Calculated properties

| compound | symmetry | method | volumetric mass density [g/cm3] |
|---|---|---|---|
| intermetallic Cd3In | R-3m | PBE | 7.880 |